monoclinic ZrO2 in P21/c, Si on Zr's site next to Si on Zr's site, charge 0 by r²SCAN => q_Bader(Zr) for one atom 4.0 Å from the defect center 2.65 e, q_Bader(O) for one atom 4.5 Å from the defect center -1.29 e, q_Bader(O) for one atom 4.9 Å from the defect center -1.36 e, q_Bader(Zr) for one atom 5.4 Å from the defect center 2.67 e
hafnium zirconate in Pc, F–Sr complex (F_O–Sr_Hf), polar orthorhombic phase, Hf and Zr in alternate (001) planes, charge -1, on the O site with 2 Hf at 2.04 to 2.13 Å and 1 Zr at 2.17 Å, atom: Zr with 6 O at 2.03 to 2.32 Å and 1 F at 2.15 Å, 2.1 Å from the defect by r²SCAN => ground-state partial charge on zirconium from Bader analysis 2.67 e, Zr Bader charge variation ΔQ with respect to the perfect lattice 0.00 e